First-principles data

- strontium metaplumbate (space group Imma, no. 74): MACE-MPA-0 (machine-learned potential) bulk modulus B 107 GPa
- In$_8$AlGaP$_6$Bi$_4$ (space group C2, no. 5): r²SCAN E$_f$ -0.19 eV per atom
- lithium metaaluminate (space group P6$_3$/mmc, no. 194): HSE calculated direct gap E$_g$,dir 5.654 eV, directionally averaged hole effective mass (harmonic mean) 1.251 m_0
- BaCuPb$_2$ (space group Cmcm, no. 63): r²SCAN E$_f$ -0.41 eV per atom
- TiNb$_4$ (space group I4/m, no. 87): AM05 average DOS within approximately ±0.2 eV of the Fermi level 1.613 states/eV per atom
- LuCuBi2 (space group P4/nmm): HSE E$_f$ -0.43 eV per atom
- calcium bromide chloride (space group Cmmm, no. 65): rev-vdW-DF2 calculated energy gap 4.66 eV
- Rb$_2$AgTlF$_6$ (space group C2/m, no. 12): HSE cell length a 11.10 Å, cell length b 6.370 Å, unit cell dimension c 6.507 Å, mass per unit volume 5.288 g cm⁻³, avg. NN distance r$_{NN}$ 2.329 Å, cell angle beta (conventional cell) 125.4 deg